Relaxed structures from a DFT study of interstitial O near the interface of HfO2/SiO2 on Si(001)

They can include metastable forms and reference structures, such as a clean host or a free molecule. Learned potentials proposed many of the starting structures, and made any amorphous part.

A periodic cell (H4Hf33O131Si122), relaxed in r2SCAN:
290
Lattice="10.8885 0 0 0 10.8885 0 1.0762 -0.3654 37.9438" pbc="T T T"
O 2.862 2.734 0.124
O 8.326 8.115 0.178
Si 9.469 9.272 0.247
Si 4.042 3.86 0.27
Si 1.6 1.738 0.404
Si 2.013 7.053 0.36
Si 4.112 9.391 0.399
Si 7.208 6.975 0.481
Si 7.52 1.803 0.552
Si 9.192 3.584 0.587
Si 0.252 8.154 1.526
Si 2.837 0.056 1.596
Si 5.685 2.787 1.636
Si 8.495 0.026 1.698
Si 3.04 5.469 1.704
Si 5.643 8.202 1.727
Si 0.112 2.773 1.839
Si 8.319 5.39 1.78
Si 4.282 1.383 2.96
Si 9.796 6.8 2.982
Si 1.541 9.537 2.983
Si 7.045 9.579 3.031
Si 6.938 4.109 3.144
Si 1.573 4.165 3.056
Si 4.354 6.81 3.113
Si 9.795 1.301 3.179
Si 5.641 0.034 4.37
Si 2.941 2.745 4.362
Si 8.361 2.712 4.427
Si 0.227 5.497 4.427
Si 2.924 8.196 4.372
Si 8.416 8.173 4.354
Si 5.658 5.474 4.52
Si 0.269 10.844 4.479
Si 1.619 1.379 5.776
Si 6.993 1.369 5.77
Si 4.264 4.088 5.789
Si 9.746 4.098 5.762
Si 7.071 6.843 5.792
Si 1.581 6.852 5.771
Si 4.298 9.549 5.751
Si 9.747 9.505 5.782
Si 2.965 0.025 7.148
Si 8.375 0.004 7.103
Si 0.227 2.736 7.121
Si 5.65 2.738 7.127
Si 2.924 5.479 7.124
Si 5.675 8.198 7.127
Si 8.406 5.457 7.152
Si 0.218 8.167 7.152
Si 4.328 1.387 8.513
Si 9.73 1.368 8.467
Si 1.575 4.123 8.483
Si 7.012 4.09 8.489
Si 4.309 6.816 8.484
Si 9.758 6.815 8.528
Si 1.584 9.536 8.49
Si 7.042 9.553 8.496
Si 11.071 -0.014 9.822
Si 8.361 2.716 9.845
Si 2.97 2.793 9.829
Si 2.965 8.188 9.85
Si 5.708 0.034 9.86
Si 5.664 5.454 9.856
Si 11.112 5.451 9.878
Si 8.382 8.183 9.872
Si 1.578 1.388 11.066
Si 9.697 4.094 11.191
Si 1.599 6.828 11.213
Si 7.005 6.822 11.222
Si 4.369 9.546 11.191
Si 7.041 1.367 11.282
Si 4.333 4.113 11.268
Si 9.721 9.543 11.262
Si 2.983 0.096 12.398
Si 11.077 2.664 12.425
Si 2.98 5.523 12.601
Si 8.355 5.468 12.58
Si 5.696 8.193 12.628
Si 11.126 8.182 12.577
Si 8.344 -0.031 12.692
Si 5.693 2.738 12.658
Si 1.545 4.046 13.706
Si 1.687 9.617 13.743
Si 4.294 1.32 13.932
Si 9.803 1.333 13.919
Si 9.752 6.824 13.936
Si 7.028 4.125 14.038
Si 4.267 6.932 14.043
Si 7.019 9.491 14.157
Si 2.637 2.525 15.067
Si 10.958 5.188 15.073
Si 0.572 0.193 15.16
Si 8.75 2.969 15.191
Si 3.294 8.785 15.224
Si 5.111 10.41 15.244
Si 5.862 5.781 15.309
Si 8.261 7.856 15.466
O 1.581 1.398 15.616
O 9.865 4.088 15.679
O 7.079 6.773 15.762
H 0.868 5.809 16.152
O 3.066 3.351 16.4
O 8.218 2.181 16.524
H 5.385 -0.043 16.643
O 11.201 10.248 16.553
O 5.11 5.45 16.717
O 2.501 8.67 16.687
O 8.924 8.108 16.957
Si 1.293 9.377 17.534
O 6.492 3.58 17.819
Si 7.872 2.752 18
Si 2.615 3.401 17.953
O 10.063 5.929 17.976
O 1.088 3.987 18.09
Si 5.332 4.673 18.107
Si 9.807 7.515 18.195
O 11.24 8.263 18.23
O 9.233 3.506 18.5
O 2.726 1.916 18.562
O 3.85 4.231 18.631
Si 10.521 4.515 18.645
O 1.95 10.3 18.684
O 7.441 1.584 19.005
O 5.989 5.564 19.286
Si 2.098 0.789 19.517
O 9.035 7.731 19.634
O 0.618 1.359 19.904
O 6.765 10.103 19.948
O 10.725 4.768 20.22
Si 7.584 0.586 20.25
O 9.184 0.329 20.406
O 4.143 8.367 20.437
Si 6.369 5.213 20.816
O 2.953 0.588 20.868
Si 10.436 1.086 21.054
O 7.815 4.569 21.128
Si 9.201 8.005 21.229
Hf 5.969 8.857 21.215
O 5.257 4.174 21.428
O 6.332 6.68 21.522
O 10.341 9.008 21.596
O 7.105 1.188 21.665
O 3.134 5.684 21.661
Hf 9.719 4.495 21.83
O 10.049 2.447 21.922
O 4.056 8.121 21.905
O 7.848 8.548 22.024
O 9.351 6.601 22.103
O 2.841 3.099 22.175
Si 3.862 4.331 22.189
O 1.44 7.652 22.169
O 11.079 0.313 22.331
Si 2.861 7.071 22.406
O 5.307 10.274 22.558
Hf 3.142 1.01 22.779
Hf 0.657 9.257 23.141
O 11.294 4.819 23.155
Hf 7.558 6.661 23.302
O 2.566 9.926 23.291
Hf 6.562 0.834 23.53
O 4.891 1.948 23.585
O 1.597 1.797 23.772
O 3.825 4.592 23.844
O 6.461 5.02 23.818
O 8.85 4.867 23.948
Hf 10.428 1.549 23.956
O 8.396 1.979 24.009
O 3.312 7.201 24.021
O 5.837 7.619 24.05
Hf 1.832 3.813 24.187
Hf 4.429 9.214 24.172
Hf 10.409 6.044 24.724
O 11.44 7.841 24.68
O 10.61 10.599 24.724
O 8.697 7.457 24.784
O 6.22 10.135 24.879
Hf 7.497 3.61 24.999
Hf 5.029 5.916 24.983
O 3.722 0.308 25.067
O 10.987 3.07 25.265
O 6.568 1.658 25.543
O 1.357 5.482 25.47
Hf 4.533 2.196 25.718
O 2.711 3.01 25.914
O 5.577 4.003 25.923
Hf 2.128 7.309 26.026
O 3.694 8.758 26.046
O 6.675 6.274 26.33
O 3.737 6.018 26.502
O 8.589 9.771 26.521
O 9.768 6 26.602
Hf 6.812 -0.236 26.754
O 1.444 0.771 26.844
Hf 8.279 7.585 26.776
Hf 10.507 10.418 26.788
O 7.98 3.755 26.898
O 1.266 9.121 26.879
Hf 3.004 10.47 26.921
O 9.913 1.45 27.035
Hf 0.928 2.712 27.166
O 4.677 0.893 27.355
O 6.473 8.826 27.553
Hf 6.498 4.914 27.889
O 9.958 7.945 28.017
O 1.927 6.901 28.076
O 7.254 1.132 28.191
O 10.375 3.915 28.198
O 2.224 3.794 28.324
Hf 8.862 2.497 28.374
O 4.89 3.673 28.453
Hf 3.37 5.469 28.494
O 8.008 6.17 28.547
Hf 9.941 5.857 28.746
O 5.21 6.392 28.845
O 2.758 9.722 28.876
O 10.602 10.335 28.871
Hf 11.702 8.513 28.981
Hf 5.583 1.881 29.203
O 0.913 1.866 29.342
O 7.285 3.469 29.4
Hf 5.752 8.332 29.386
O 5.398 10.493 29.663
O 3.713 1.511 29.895
O 11.05 6.937 30.112
Hf 2.342 2.972 30.203
O 9.265 1.883 30.268
O 2.896 5.112 30.381
O 7.368 8.207 30.364
Hf 3.598 10.368 30.527
Hf 10.883 0.491 30.583
O 9.523 4.666 30.735
O 4.394 8.475 30.888
O 0.897 9.363 30.886
O 5.835 2.505 31.234
Hf 7.914 3.247 31.392
O 1.927 0.86 31.602
O 1.039 3.69 31.651
Si 7.696 8.406 31.934
Si 10.561 4.506 31.955
O 3.486 3.38 32.072
O 7.058 4.93 32.071
Hf 11.148 7.868 32.139
O 9.156 7.843 32.199
O 9.865 0.096 32.273
O 2.381 7.213 32.253
O 7.447 9.953 32.307
Si 4.817 2.598 32.51
Hf 2.5 5.186 32.459
O 7.792 1.708 32.622
O 11.221 5.815 32.62
O 3.191 9.837 32.695
O 6.486 7.591 32.752
Si 8.392 0.248 32.918
O 4.244 1.112 32.873
O 4.71 5.944 32.943
Si 2.728 0.475 32.991
Hf 4.042 7.953 32.955
O 9.743 3.594 33.058
Si 6.361 5.938 33.09
O 5.431 3.311 33.841
O 11.183 8.722 33.925
O 1.91 0.779 34.313
O 2.423 5.202 34.42
O 8.246 0.068 34.541
O 7.173 5.838 34.502
Si 9.967 3.441 34.721
O 3.399 7.621 34.811
O 11.494 2.885 35.059
O 8.771 2.514 35.248
O 9.244 7.47 35.233
O 3.474 2.542 35.319
O 9.625 4.916 35.272
Si 1.942 1.96 35.437
Si 5.101 2.798 35.371
Si 2.427 6.457 35.438
Si 10.741 8.142 35.357
O 6.184 1.569 35.52
Si 8.473 6.062 35.466
Si 7.798 1.243 35.555
O 11.808 6.983 35.726
O 5.433 3.811 36.606
O 10.799 9.23 36.592
O 1.855 1.274 36.902
O 2.861 5.892 36.901
O 7.856 5.997 36.968
O 8.152 0.784 37.053
H 5.837 9.597 37.132
H 10.754 3.643 37.202
O 4.107 7.889 37.865

A periodic cell (H4Hf33O131Si122), relaxed in r2SCAN:
290
Lattice="10.8885 0 0 0 10.8885 0 1.0762 -0.3654 37.9438" pbc="T T T"
O 2.856 2.733 0.133
O 8.317 8.118 0.185
Si 9.465 9.27 0.247
Si 4.037 3.857 0.275
Si 1.594 1.736 0.403
Si 2.005 7.046 0.36
Si 4.103 9.388 0.397
Si 7.203 6.973 0.481
Si 7.514 1.8 0.551
Si 9.184 3.581 0.587
Si 0.243 8.146 1.524
Si 2.827 0.052 1.594
Si 5.676 2.78 1.637
Si 8.486 0.022 1.697
Si 3.03 5.464 1.706
Si 5.632 8.197 1.724
Si 0.101 2.767 1.837
Si 8.309 5.386 1.78
Si 4.27 1.378 2.958
Si 9.784 6.796 2.981
Si 1.529 9.532 2.979
Si 7.032 9.575 3.027
Si 6.926 4.105 3.142
Si 1.56 4.16 3.054
Si 4.342 6.807 3.111
Si 9.783 1.297 3.177
Si 5.626 0.027 4.366
Si 2.925 2.738 4.358
Si 8.346 2.707 4.423
Si 0.211 5.49 4.424
Si 2.909 8.191 4.368
Si 8.4 8.167 4.35
Si 5.642 5.468 4.516
Si 0.254 10.837 4.474
Si 4.28 9.543 5.746
Si 1.601 1.372 5.77
Si 6.976 1.364 5.764
Si 4.246 4.082 5.783
Si 9.728 4.092 5.758
Si 1.564 6.848 5.765
Si 7.053 6.837 5.787
Si 9.73 9.5 5.776
Si 2.944 0.016 7.142
Si 8.356 -0.003 7.095
Si 0.207 2.727 7.114
Si 5.63 2.73 7.12
Si 8.385 5.449 7.146
Si 2.903 5.472 7.116
Si 5.654 8.19 7.12
Si 11.087 8.16 7.145
Si 4.305 1.38 8.505
Si 9.707 1.361 8.46
Si 1.553 4.116 8.473
Si 6.99 4.083 8.482
Si 4.286 6.808 8.476
Si 9.735 6.809 8.518
Si 1.561 9.528 8.484
Si 7.02 9.546 8.485
Si 5.685 0.024 9.847
Si 11.045 -0.022 9.814
Si 8.336 2.707 9.838
Si 2.945 2.785 9.817
Si 5.637 5.444 9.848
Si 2.939 8.176 9.842
Si 11.086 5.441 9.866
Si 8.356 8.174 9.86
Si 1.549 1.384 11.054
Si 9.67 4.088 11.182
Si 1.571 6.813 11.203
Si 6.979 6.813 11.21
Si 4.346 9.534 11.176
Si 9.691 9.535 11.25
Si 7.009 1.359 11.272
Si 4.304 4.101 11.26
Si 2.961 0.09 12.374
Si 11.049 2.661 12.417
Si 2.947 5.504 12.594
Si 8.323 5.458 12.57
Si 5.667 8.18 12.614
Si 11.092 8.167 12.56
Si 8.31 -0.041 12.678
Si 5.66 2.726 12.651
Si 1.513 4.033 13.714
Si 1.658 9.609 13.704
Si 4.258 1.307 13.923
Si 9.761 1.333 13.9
Si 9.716 6.817 13.926
Si 6.993 4.117 14.028
Si 4.237 6.912 14.026
Si 6.982 9.483 14.142
Si 0.529 0.178 15.11
Si 2.597 2.496 15.07
Si 10.918 5.182 15.068
Si 8.709 2.963 15.188
Si 3.257 8.766 15.185
Si 5.071 10.393 15.23
Si 5.825 5.766 15.306
Si 8.216 7.851 15.449
O 1.541 1.364 15.618
O 9.827 4.08 15.672
O 7.037 6.765 15.751
H 0.822 5.814 16.146
O 3.04 3.298 16.416
O 8.165 2.179 16.517
O 11.122 10.196 16.476
H 5.339 -0.068 16.634
O 2.444 8.627 16.64
O 5.082 5.429 16.72
O 8.867 8.111 16.942
Si 1.219 9.336 17.451
O 6.449 3.561 17.854
Si 7.833 2.729 18.005
Si 2.558 3.422 17.953
O 1.035 4.013 18.042
O 9.985 5.92 17.959
Si 5.296 4.663 18.119
Si 9.744 7.507 18.177
O 11.19 8.238 18.194
O 9.196 3.489 18.489
O 2.593 1.955 18.629
O 3.803 4.23 18.629
Si 10.466 4.516 18.629
O 1.883 10.309 18.568
O 7.421 1.54 18.989
O 5.942 5.57 19.295
Si 1.833 0.792 19.394
O 8.987 7.741 19.616
O 11.231 1.249 19.791
O 6.596 10.11 19.968
O 10.72 4.766 20.194
Si 7.426 0.59 20.285
O 8.999 0.235 20.528
Si 6.398 5.189 20.809
O 2.449 0.539 20.917
O 3.925 0.54 21.036
Si 10.274 1.031 21.072
O 7.85 4.549 21.068
Si 9.222 7.998 21.209
Hf 6.016 8.798 21.29
O 5.307 4.153 21.445
O 6.387 6.659 21.516
O 10.421 8.941 21.529
O 6.967 1.279 21.663
O 3.286 5.759 21.673
Hf 9.735 4.486 21.823
O 9.997 2.441 21.887
O 4.176 8.244 21.918
O 7.885 8.569 22.026
O 9.35 6.592 22.075
O 1.582 7.702 22.147
O 2.889 3.138 22.201
Si 3.92 4.365 22.212
O 10.955 0.283 22.338
Si 3.041 7.185 22.382
O 5.598 10.172 22.666
Hf 3.21 1.056 22.901
O 11.311 4.831 23.138
Hf 0.72 9.25 23.099
Hf 7.602 6.642 23.326
O 2.616 9.959 23.288
Hf 6.615 0.859 23.579
O 1.544 1.849 23.703
O 4.964 1.989 23.657
O 6.492 5.014 23.828
O 3.86 4.612 23.865
O 8.88 4.874 23.945
Hf 10.439 1.547 23.973
O 8.41 1.989 24.007
O 3.366 7.205 24.057
O 5.909 7.606 24.076
Hf 4.482 9.168 24.121
Hf 1.854 3.839 24.175
O 11.478 7.845 24.638
Hf 10.444 6.048 24.73
O 10.662 10.611 24.742
O 8.741 7.46 24.785
O 3.673 0.407 25.042
Hf 7.523 3.619 25.025
Hf 5.061 5.925 24.999
O 6.155 10.181 24.993
O 11.002 3.102 25.273
O 1.393 5.5 25.466
O 6.622 1.687 25.603
Hf 4.576 2.222 25.774
O 2.732 3.018 25.896
O 5.612 4.032 25.945
Hf 2.166 7.334 26.004
O 3.719 8.796 26.021
O 6.718 6.277 26.34
O 3.772 6.045 26.516
O 8.606 9.78 26.523
O 9.806 6.01 26.608
Hf 6.82 -0.241 26.816
Hf 8.308 7.596 26.785
Hf 10.522 10.43 26.792
O 1.453 0.79 26.858
O 8.016 3.773 26.919
O 1.283 9.13 26.865
Hf 3.019 10.49 26.892
O 9.923 1.465 27.035
Hf 0.946 2.729 27.155
O 4.703 0.87 27.362
O 6.524 8.8 27.586
Hf 6.525 4.921 27.904
O 9.982 7.96 28.022
O 1.948 6.913 28.07
O 7.281 1.142 28.24
O 10.405 3.926 28.212
O 2.257 3.795 28.319
Hf 8.89 2.509 28.389
O 4.919 3.646 28.435
Hf 3.377 5.484 28.49
O 8.038 6.181 28.557
Hf 9.969 5.868 28.749
O 5.23 6.378 28.861
O 2.773 9.733 28.856
O 10.625 10.346 28.879
Hf 0.842 8.526 28.975
Hf 5.609 1.887 29.227
O 0.932 1.878 29.353
O 7.31 3.486 29.418
Hf 5.773 8.318 29.403
O 5.413 10.475 29.663
O 3.736 1.509 29.907
O 11.076 6.952 30.116
Hf 2.364 2.976 30.203
O 9.293 1.898 30.286
O 2.911 5.119 30.38
O 7.385 8.195 30.385
Hf 3.604 10.361 30.515
Hf 10.907 0.501 30.588
O 9.544 4.679 30.743
O 4.397 8.467 30.89
O 0.94 9.373 30.886
O 5.858 2.513 31.248
Hf 7.94 3.259 31.403
O 1.95 0.869 31.608
O 1.061 3.698 31.655
Si 10.584 4.515 31.959
Si 7.716 8.409 31.95
O 3.508 3.39 32.072
O 7.076 4.941 32.077
Hf 11.171 7.879 32.136
O 9.178 7.851 32.213
O 9.886 0.095 32.277
O 2.397 7.222 32.263
O 7.465 9.96 32.311
Si 4.835 2.609 32.519
Hf 2.519 5.194 32.458
O 7.815 1.715 32.63
O 11.241 5.826 32.623
O 3.218 9.847 32.7
O 6.502 7.6 32.77
Si 8.412 0.253 32.92
O 4.264 1.128 32.898
O 4.725 5.951 32.943
Si 2.752 0.484 32.993
Hf 4.058 7.962 32.962
O 9.762 3.603 33.062
Si 6.374 5.945 33.095
O 5.443 3.329 33.851
O 11.201 8.727 33.929
O 1.925 0.782 34.312
O 2.436 5.202 34.42
O 8.263 0.07 34.544
O 7.183 5.837 34.508
Si 9.98 3.445 34.723
O 3.413 7.621 34.819
O 11.505 2.888 35.063
O 9.255 7.471 35.238
O 3.484 2.545 35.328
O 8.784 2.518 35.252
O 9.637 4.919 35.279
Si 1.953 1.962 35.436
Si 5.111 2.803 35.374
Si 2.438 6.456 35.437
Si 10.753 8.142 35.356
O 6.195 1.575 35.519
Si 8.483 6.064 35.468
Si 7.809 1.248 35.551
O 11.819 6.984 35.73
O 5.437 3.81 36.617
O 10.802 9.228 36.596
O 1.856 1.272 36.901
O 2.863 5.884 36.901
O 7.861 5.995 36.968
O 8.154 0.784 37.051
H 5.827 9.593 37.13
H 10.748 3.64 37.203
O 4.096 7.886 37.869

A periodic cell (H4Hf33O131Si122, charge -1, net moment 1 μB), relaxed in r2SCAN:
290
Lattice="10.8885 0 0 0 10.8885 0 1.0762 -0.3654 37.9438" pbc="T T T"
O 2.872 2.737 0.184
O 8.334 8.123 0.223
Si 9.48 9.276 0.231
Si 4.051 3.864 0.272
Si 2.022 7.051 0.337
Si 1.605 1.74 0.412
Si 4.127 9.396 0.401
Si 7.529 1.803 0.538
Si 7.213 6.977 0.475
Si 9.204 3.585 0.587
Si 0.264 8.152 1.52
Si 2.847 0.056 1.604
Si 5.698 2.787 1.641
Si 8.505 0.028 1.696
Si 3.042 5.473 1.705
Si 5.652 8.203 1.735
Si 8.325 5.387 1.782
Si 0.114 2.772 1.853
Si 4.295 1.382 2.96
Si 9.806 6.798 2.974
Si 1.549 9.531 2.982
Si 7.058 9.58 3.029
Si 6.948 4.106 3.147
Si 1.582 4.165 3.056
Si 4.357 6.809 3.113
Si 9.798 1.297 3.183
Si 5.651 0.03 4.374
Si 2.949 2.741 4.365
Si 8.367 2.707 4.437
Si 0.231 5.493 4.429
Si 2.929 8.192 4.38
Si 8.425 8.168 4.355
Si 5.661 5.469 4.522
Si 0.275 10.835 4.481
Si 1.626 1.371 5.774
Si 7.001 1.361 5.776
Si 4.271 4.081 5.791
Si 9.755 4.091 5.765
Si 1.587 6.843 5.773
Si 7.078 6.836 5.789
Si 4.307 9.543 5.752
Si 9.755 9.495 5.784
Si 8.381 -0.01 7.111
Si 0.235 2.724 7.127
Si 5.655 2.728 7.134
Si 2.929 5.468 7.132
Si 5.683 8.187 7.132
Si 2.971 0.017 7.152
Si 8.411 5.447 7.156
Si 0.223 8.155 7.158
Si 4.335 1.375 8.517
Si 9.738 1.354 8.47
Si 1.583 4.107 8.489
Si 7.019 4.079 8.491
Si 4.318 6.803 8.486
Si 9.763 6.8 8.53
Si 1.591 9.523 8.488
Si 7.049 9.536 8.503
Si 11.077 -0.031 9.829
Si 2.978 2.777 9.842
Si 5.712 0.017 9.869
Si 8.364 2.698 9.85
Si 5.67 5.439 9.867
Si 11.116 5.434 9.886
Si 2.971 8.175 9.853
Si 8.386 8.16 9.884
Si 1.589 1.364 11.07
Si 9.698 4.074 11.193
Si 1.611 6.811 11.211
Si 7.01 6.798 11.237
Si 4.375 9.524 11.197
Si 7.044 1.35 11.286
Si 4.343 4.095 11.28
Si 9.73 9.52 11.264
Si 2.99 0.074 12.42
Si 11.08 2.64 12.427
Si 8.353 5.43 12.605
Si 2.99 5.513 12.612
Si 5.696 8.171 12.644
Si 11.136 8.156 12.585
Si 8.345 -0.059 12.691
Si 5.702 2.718 12.679
Si 1.546 4.034 13.689
Si 1.704 9.578 13.752
Si 4.304 1.298 13.95
Si 9.812 1.294 13.905
Si 9.758 6.796 13.932
Si 7.031 4.089 14.075
Si 4.274 6.913 14.065
Si 7.018 9.473 14.158
Si 2.632 2.519 15.068
Si 10.965 5.16 15.084
Si 0.575 0.155 15.171
Si 8.763 2.902 15.222
Si 3.313 8.771 15.265
Si 5.13 10.399 15.277
Si 5.861 5.756 15.361
Si 8.27 7.841 15.462
O 1.574 1.38 15.565
O 9.882 4.037 15.64
O 7.106 6.739 15.721
H 0.895 5.781 16.143
O 3.018 3.358 16.388
O 8.278 2.068 16.53
O 11.215 10.233 16.559
H 5.426 -0.048 16.666
O 5.104 5.456 16.75
O 2.503 8.672 16.692
O 8.96 8.123 16.907
O 6.421 3.454 17.529
Si 1.3 9.364 17.57
O 10.051 5.918 17.89
Si 7.814 2.717 17.97
Si 2.563 3.391 17.958
O 1.041 3.992 18.059
Si 5.341 4.557 18.083
Si 9.807 7.496 18.171
O 11.252 8.223 18.201
O 9.151 3.546 18.413
O 2.621 1.891 18.517
O 3.84 4.173 18.604
Si 10.46 4.514 18.626
O 1.936 10.286 18.713
O 7.356 1.669 19.066
O 5.324 7.845 19.052
O 6.159 5.176 19.3
Si 2.013 0.801 19.543
O 9.023 7.715 19.567
O 11.39 1.316 19.857
O 6.589 10.236 20.032
O 10.655 4.771 20.185
Si 7.46 0.643 20.332
O 9.07 0.364 20.433
Hf 5.828 8.487 20.674
O 2.847 0.668 20.892
Si 6.385 4.99 20.884
Si 10.351 1.085 21.061
O 7.826 4.377 21.233
Si 9.134 7.996 21.178
O 5.211 4.033 21.483
O 6.29 6.483 21.496
O 10.286 8.976 21.569
O 7.062 1.332 21.726
O 3.325 5.841 21.652
O 7.711 8.454 21.834
O 10.053 2.468 21.922
Hf 9.719 4.506 21.87
O 9.313 6.59 22.042
O 4.223 8.352 21.992
O 1.601 7.809 22.064
O 2.765 3.226 22.214
Si 3.847 4.413 22.235
O 10.995 0.31 22.328
Si 3.049 7.271 22.356
O 4.938 -0.132 22.697
Hf 3.188 1.063 22.816
Hf 0.658 9.27 23.087
O 11.294 4.886 23.162
Hf 7.511 6.733 23.251
O 2.493 10.035 23.375
Hf 6.423 0.974 23.55
O 4.85 2.232 23.731
O 1.554 1.851 23.796
O 6.449 5.075 23.831
O 3.78 4.698 23.878
O 8.847 4.911 23.948
Hf 10.413 1.585 23.958
O 3.31 7.257 24.033
Hf 4.47 9.267 24.017
O 8.392 2.077 24.053
O 5.869 7.652 24.088
Hf 1.82 3.855 24.19
O 11.434 7.866 24.613
Hf 10.395 6.078 24.727
O 10.582 10.641 24.734
O 8.691 7.493 24.764
O 6.26 10.181 24.794
Hf 7.496 3.677 24.997
Hf 5.023 5.993 24.985
O 3.698 0.483 25.123
O 10.948 3.146 25.28
O 1.336 5.546 25.496
O 6.542 1.709 25.602
Hf 4.512 2.31 25.81
O 2.668 3.097 25.955
O 5.584 4.109 25.967
Hf 2.139 7.386 25.951
O 3.684 8.854 25.95
O 6.667 6.338 26.369
O 3.733 6.097 26.514
O 8.567 9.8 26.531
O 9.726 6.034 26.605
Hf 6.782 -0.186 26.694
Hf 8.259 7.627 26.747
O 1.243 9.158 26.848
Hf 10.49 10.46 26.763
O 1.414 0.822 26.871
O 7.963 3.79 26.922
Hf 3.003 10.526 26.853
O 9.892 1.49 27.038
Hf 0.894 2.763 27.14
O 4.685 0.889 27.406
O 6.42 8.887 27.546
Hf 6.463 4.939 27.882
O 9.944 7.976 28.016
O 1.907 6.954 28.061
O 7.25 1.122 28.206
O 10.344 3.945 28.222
O 2.178 3.855 28.346
Hf 8.827 2.522 28.357
O 4.863 3.636 28.421
Hf 3.319 5.534 28.463
O 7.987 6.184 28.576
Hf 9.912 5.896 28.721
O 2.759 9.729 28.838
O 5.176 6.414 28.86
Hf 11.698 8.549 28.944
O 10.593 10.367 28.877
Hf 5.568 1.855 29.197
O 0.905 1.903 29.384
O 7.246 3.473 29.414
Hf 5.726 8.366 29.361
O 5.365 10.507 29.72
O 3.69 1.521 29.927
O 11.032 6.979 30.117
Hf 2.348 3.009 30.189
O 9.241 1.903 30.277
O 2.905 5.16 30.389
O 7.342 8.251 30.357
Hf 3.534 10.372 30.506
Hf 10.868 0.527 30.565
O 9.499 4.673 30.778
O 4.362 8.479 30.891
O 0.944 9.393 30.872
O 5.831 2.499 31.26
Hf 7.898 3.256 31.367
O 1.917 0.875 31.64
O 1.047 3.729 31.655
Si 7.686 8.447 31.917
Si 10.559 4.526 31.97
O 3.488 3.414 32.082
O 7.059 4.941 32.09
Hf 11.143 7.894 32.087
O 9.149 7.896 32.196
O 9.868 0.106 32.281
O 2.367 7.243 32.271
O 7.432 9.99 32.317
Hf 2.491 5.215 32.429
Si 4.809 2.621 32.519
O 11.209 5.847 32.627
O 7.811 1.748 32.666
O 3.207 9.863 32.728
O 6.492 7.619 32.753
Si 8.397 0.274 32.913
Hf 4.044 7.98 32.923
Si 2.73 0.496 33.007
O 4.231 1.163 32.961
O 4.715 5.972 32.954
O 9.787 3.605 33.105
Si 6.362 5.968 33.082
O 5.425 3.343 33.859
O 11.193 8.727 33.918
O 1.913 0.79 34.345
O 2.421 5.212 34.416
O 8.259 0.08 34.549
O 7.177 5.866 34.508
Si 9.987 3.458 34.742
O 3.415 7.643 34.822
O 11.507 2.905 35.125
O 8.802 2.526 35.304
O 9.629 4.925 35.32
O 9.257 7.481 35.263
Si 10.761 8.146 35.336
O 3.483 2.556 35.385
Si 5.108 2.813 35.368
Si 2.443 6.474 35.411
Si 7.812 1.259 35.546
O 6.2 1.595 35.544
Si 1.952 1.971 35.452
Si 8.477 6.076 35.459
O 11.829 7.005 35.758
O 5.439 3.818 36.627
O 10.8 9.236 36.593
O 1.862 1.276 36.929
O 2.877 5.896 36.89
O 7.851 6.017 36.973
O 8.147 0.778 37.058
H 5.858 9.604 37.141
H 10.794 3.664 37.223
O 4.123 7.893 37.887
